Computed values

Within r2SCAN, Na4Fe3AlO8 (#1) is found to have a volume of 13 Å3/atom.
Within r2SCAN, Ti2CS MAX phase is found to have a modulus of rigidity (G) of 140.9 GPa and an E of 338 GPa. In the lab, it shows a shear modulus of 125 GPa (211 MAX phase) and a Young's modulus of 293 GPa (polycrystal, sound velocity).
Within r2SCAN+rVV10, CdPdTeO6 (#163) is found to have a modulus of rigidity (G) of 57 GPa and an E of 151 GPa.
Cr3GeN (#113) (double counting: fixed, kelvin: 600) was studied in PBEsol+DMFT at 600 K with a fixed double counting, where its smaller of the magnetic-ion shares of the valence and conduction band edge states in DMFT, taken as 0 when no gap exists or a wide band sets it equals 0.00 %.
sodium ditelluride (#194) was studied in HSE06, where its net spin moment equals 0.0 μB/atom.
Y5ZrN6 (C2/m) was studied in the RPA on the bulk modulus (on r2SCAN's orbitals), where its RPA bulk modulus equals 184.5 GPa.
Within G₀W₀@r2SCAN (with r2SCAN's spin-orbit coupling added), AcAlO3 (#221) is found to have a calculated G₀W₀+SOC gap difference Eg(direct) − Eg(fundamental) of 0.00 eV.
Within r2SCAN+rVV10, Sb4S5Cl2 (#62) is found to have a K0 of 20 GPa.